Computed values

SrCa2NSb (space group P4/mmm) was studied in mBEEF, where its average electron effective mass equals 0.23 m_e.
Within r2SCAN+D3(BJ)-ATM, RbPtO6Cl (space group P312) (remark: doubtful) is found to have an average electron effective mass of 1.61 m_e.
Within AM05, Cd4ZnSeTe4 (space group R3m, #160) is found to have an average electron effective mass of 0.06 m_e.
CsRbAg2S2 (space group P4mm, #99) was studied in DFT (LDA), where its average electron effective mass equals 0.17 m_e.
Within vdW-DF-C09, gallium orthoniobate (GaNbO4) (space group Cmcm, #63) is found to have an average electron effective mass of 0.87 m_e.
NaAlSiSe4 (space group I-4, #82) was studied in AM05, where its average electron effective mass equals 0.80 m_e.
Within TASK, bismuth orthoniobate (BiNbO4) (space group Cmc2_1, #36) (remark: doubtful) is found to have an average electron effective mass of 1.01 m_e.
Within DFT (PBEsol), Sc2AlInO6 (space group P2_1/c, #14) is found to have an average electron effective mass of 0.56 m_e.
Within TM, Be3Zn2Se2Te3 (space group R3m, #160) is found to have an average electron effective mass of 0.20 m_e.
BaCaAg2Te2F2 (space group P4mm) was studied in r2SCAN-L, where its average electron effective mass equals 0.28 m_e.
Within mBJ, ordered Na1.25Li0.75O (space group P-43m, #215) is found to have an average electron effective mass of 0.59 m_e.
Within DFT (LDA), Pb2BiNbO6 (space group C2/m, #12) is found to have an average electron effective mass of 0.43 m_e.